Simulation summary

[DFT (r2SCAN)] Ca2Pd5Au12(10-11) slab (R-3m, No. 166) (remark: on (10−11), next to Pd): DFT-r2SCAN reaction barrier for H2 dissociation from the adsorbed molecular precursor = 0.32 eV, transition-state energy E_TS for dissociative adsorption of H2 (r²SCAN) = -0.12 eV
[DFT (r2SCAN)] CdIn5O8(111) slab (F-43m, No. 216) (remark: on the first side of (111), next to In and O): DFT-r2SCAN reaction barrier for H2 dissociation from the adsorbed molecular precursor = 0.52 eV, kinetic barrier to dissociative adsorption of H2 gas with the r2SCAN meta-GGA = 0.4 eV, H2 dissociated-state energy with the fragments next to each other (r2SCAN meta-GGA) = -1.32 eV, transition-state energy E_TS for dissociative adsorption of H2 (r²SCAN) = 0.40 eV
[DFT (r2SCAN)] Ni2GaO4(100) slab (Fd-3m, No. 227) (remark: on the Ga side of (100), next to Ni and O): DFT-r2SCAN reaction barrier for H2 dissociation from the adsorbed molecular precursor = 0.74 eV, kinetic barrier to dissociative adsorption of H2 gas with the r2SCAN meta-GGA = 0.63 eV, transition-state energy E_TS for dissociative adsorption of H2 (r²SCAN) = 0.63 eV
[DFT (r2SCAN)] Zr4CoN2(130) slab (Cmcm, No. 63) (remark: on (130), next to Co and Zr): DFT-r2SCAN reaction barrier for H2 dissociation from the adsorbed molecular precursor = 0.25 eV, H2 dissociated-state energy with the fragments next to each other (r2SCAN meta-GGA) = -2.05 eV, transition-state energy E_TS for dissociative adsorption of H2 (r²SCAN) = -0.03 eV
[DFT (r2SCAN)] MoNiP2(0001) slab (P6_3/mmc, No. 194) (remark: on (0001), next to Ni): DFT-r2SCAN reaction barrier for H2 dissociation from the adsorbed molecular precursor = 0.31 eV, transition-state energy E_TS for dissociative adsorption of H2 (r²SCAN) = -0.55 eV, H2 dissociated-state energy with the fragments next to each other (r2SCAN meta-GGA) = -0.67 eV
[DFT (r2SCAN)] Cu4SbP10(10-11) slab (R3m, No. 160) (remark: on the CuP3 side of (10−11), next to P): DFT-r2SCAN reaction barrier for H2 dissociation from the adsorbed molecular precursor = 1.23 eV, kinetic barrier to dissociative adsorption of H2 gas with the r2SCAN meta-GGA = 1.026 eV, H2 dissociated-state energy with the fragments next to each other (r2SCAN meta-GGA) = 0.19 eV, transition-state energy E_TS for dissociative adsorption of H2 (r²SCAN) = 1.03 eV
[DFT (r2SCAN)] Mg4Se3S(11-20) slab (R3m, No. 160) (remark: on (11−20), next to Mg and S): DFT-r2SCAN reaction barrier for H2 dissociation from the adsorbed molecular precursor = 1.41 eV, kinetic barrier to dissociative adsorption of H2 gas with the r2SCAN meta-GGA = 1.276 eV, H2 dissociated-state energy with the fragments next to each other (r2SCAN meta-GGA) = 1.24 eV, transition-state energy E_TS for dissociative adsorption of H2 (r²SCAN) = 1.28 eV
[DFT (r2SCAN)] SrCu9Si2(210) slab (I4_1/amd, No. 141) (remark: on (210), next to Cu): DFT-r2SCAN reaction barrier for H2 dissociation from the adsorbed molecular precursor = 0.18 eV, kinetic barrier to dissociative adsorption of H2 gas with the r2SCAN meta-GGA = 0.079 eV, transition-state energy E_TS for dissociative adsorption of H2 (r²SCAN) = 0.08 eV
[DFT (r2SCAN)] InZr3N2(10-10) slab (P6_3/mmc, No. 194) (remark: on (10−10), next to Zr): DFT-r2SCAN reaction barrier for H2 dissociation from the adsorbed molecular precursor = 0.16 eV, H2 dissociated-state energy with the fragments next to each other (r2SCAN meta-GGA) = -1.54 eV, transition-state energy E_TS for dissociative adsorption of H2 (r²SCAN) = -0.07 eV
[DFT (r2SCAN)] Cs5Au6 (Cmmm), (010) surface (remark: on the first side of (010), next to Au and Cs): DFT-r2SCAN reaction barrier for H2 dissociation from the adsorbed molecular precursor = 0.57 eV, kinetic barrier to dissociative adsorption of H2 gas with the r2SCAN meta-GGA = 0.51 eV, H2 dissociated-state energy with the fragments next to each other (r2SCAN meta-GGA) = -0.36 eV, transition-state energy E_TS for dissociative adsorption of H2 (r²SCAN) = 0.51 eV
[DFT (r2SCAN)] Ag2CdGeTeS3(010) slab (Cm, No. 8) (remark: on (010), next to Cd and S): DFT-r2SCAN reaction barrier for H2 dissociation from the adsorbed molecular precursor = 0.82 eV, kinetic barrier to dissociative adsorption of H2 gas with the r2SCAN meta-GGA = 0.747 eV, transition-state energy E_TS for dissociative adsorption of H2 (r²SCAN) = 0.75 eV
[DFT (r2SCAN)] AgCuZnSiTe4(110) slab (I-4, No. 82) (remark: on (110), next to Cu and Zn): DFT-r2SCAN reaction barrier for H2 dissociation from the adsorbed molecular precursor = 0.65 eV, kinetic barrier to dissociative adsorption of H2 gas with the r2SCAN meta-GGA = 0.495 eV, transition-state energy E_TS for dissociative adsorption of H2 (r²SCAN) = 0.50 eV
[DFT (r2SCAN)] Sc3GeSe2(010) slab (Immm, No. 71) (remark: on (010), next to Ge and Sc): DFT-r2SCAN reaction barrier for H2 dissociation from the adsorbed molecular precursor = 0.89 eV, kinetic barrier to dissociative adsorption of H2 gas with the r2SCAN meta-GGA = 0.705 eV, H2 dissociated-state energy with the fragments next to each other (r2SCAN meta-GGA) = 0.66 eV, transition-state energy E_TS for dissociative adsorption of H2 (r²SCAN) = 0.70 eV
[DFT (r2SCAN)] MgGa2SiAs4(102) slab (I-42m, No. 121) (remark: on (102), next to As and Ga): DFT-r2SCAN reaction barrier for H2 dissociation from the adsorbed molecular precursor = 0.47 eV, kinetic barrier to dissociative adsorption of H2 gas with the r2SCAN meta-GGA = 0.379 eV, H2 dissociated-state energy with the fragments next to each other (r2SCAN meta-GGA) = -0.32 eV, transition-state energy E_TS for dissociative adsorption of H2 (r²SCAN) = 0.38 eV
[DFT (r2SCAN)] BaMg6Ga2 (P4/mmm), (001) surface (remark: on (001), next to Ba and Ga): DFT-r2SCAN reaction barrier for H2 dissociation from the adsorbed molecular precursor = 0.33 eV, kinetic barrier to dissociative adsorption of H2 gas with the r2SCAN meta-GGA = 0.263 eV, H2 dissociated-state energy with the fragments next to each other (r2SCAN meta-GGA) = -0.13 eV, transition-state energy E_TS for dissociative adsorption of H2 (r²SCAN) = 0.26 eV
[DFT (r2SCAN)] NiAs-type TiSb(10-10) slab (remark: on (10−10), next to Ti): DFT-r2SCAN reaction barrier for H2 dissociation from the adsorbed molecular precursor = 0.07 eV, H2 dissociated-state energy with the fragments next to each other (r2SCAN meta-GGA) = -0.43 eV, transition-state energy E_TS for dissociative adsorption of H2 (r²SCAN) = -0.31 eV
[DFT (r2SCAN)] stannite CuZn2GaSe4 (I-42m), (102) surface (remark: on (102), next to Ga and Se): DFT-r2SCAN reaction barrier for H2 dissociation from the adsorbed molecular precursor = 0.96 eV, kinetic barrier to dissociative adsorption of H2 gas with the r2SCAN meta-GGA = 0.904 eV, H2 dissociated-state energy with the fragments next to each other (r2SCAN meta-GGA) = 0.14 eV, transition-state energy E_TS for dissociative adsorption of H2 (r²SCAN) = 0.90 eV
[DFT (r2SCAN)] CdZn2Se3(010) slab (Cc, No. 9) (remark: on (010), next to Cd and Se): DFT-r2SCAN reaction barrier for H2 dissociation from the adsorbed molecular precursor = 1.19 eV, kinetic barrier to dissociative adsorption of H2 gas with the r2SCAN meta-GGA = 1.125 eV, H2 dissociated-state energy with the fragments next to each other (r2SCAN meta-GGA) = 1.02 eV, transition-state energy E_TS for dissociative adsorption of H2 (r²SCAN) = 1.13 eV
[DFT (r2SCAN)] MgZn3Te4 (I-42m), (102) surface (remark: on (102), next to Te and Zn): DFT-r2SCAN reaction barrier for H2 dissociation from the adsorbed molecular precursor = 1.41 eV, kinetic barrier to dissociative adsorption of H2 gas with the r2SCAN meta-GGA = 1.321 eV, H2 dissociated-state energy with the fragments next to each other (r2SCAN meta-GGA) = 1.24 eV, transition-state energy E_TS for dissociative adsorption of H2 (r²SCAN) = 1.32 eV
[DFT (r2SCAN)] SrGaAs (Pnma), (001) surface (remark: on (001), next to Ga and Sr): DFT-r2SCAN reaction barrier for H2 dissociation from the adsorbed molecular precursor = 0.36 eV, kinetic barrier to dissociative adsorption of H2 gas with the r2SCAN meta-GGA = 0.265 eV, transition-state energy E_TS for dissociative adsorption of H2 (r²SCAN) = 0.26 eV
[DFT (r2SCAN)] SrCdGa3(112) slab (I-4m2, No. 119) (remark: on (112), next to Ga): DFT-r2SCAN reaction barrier for H2 dissociation from the adsorbed molecular precursor = 0.76 eV, kinetic barrier to dissociative adsorption of H2 gas with the r2SCAN meta-GGA = 0.661 eV, transition-state energy E_TS for dissociative adsorption of H2 (r²SCAN) = 0.66 eV
[DFT (r2SCAN)] Th3AsTe3(001) slab (P2_1/m, No. 11) (remark: on (001), next to Th): DFT-r2SCAN reaction barrier for H2 dissociation from the adsorbed molecular precursor = 1.25 eV, kinetic barrier to dissociative adsorption of H2 gas with the r2SCAN meta-GGA = 1.07 eV, H2 dissociated-state energy with the fragments next to each other (r2SCAN meta-GGA) = 0.36 eV, transition-state energy E_TS for dissociative adsorption of H2 (r²SCAN) = 1.07 eV
[DFT (r2SCAN)] Sc2O(001) slab (I4_1/amd, No. 141) (remark: on (001), next to Sc): DFT-r2SCAN reaction barrier for H2 dissociation from the adsorbed molecular precursor = 0.20 eV, H2 dissociated-state energy with the fragments next to each other (r2SCAN meta-GGA) = -1.96 eV, transition-state energy E_TS for dissociative adsorption of H2 (r²SCAN) = -0.22 eV
[DFT (r2SCAN)] SrCu2GeS4(10-11) slab (P3_221, No. 154) (remark: on (10−11), nearest to S): DFT-r2SCAN reaction barrier for H2 dissociation from the adsorbed molecular precursor = 1.53 eV, kinetic barrier to dissociative adsorption of H2 gas with the r2SCAN meta-GGA = 1.412 eV, transition-state energy E_TS for dissociative adsorption of H2 (r²SCAN) = 1.41 eV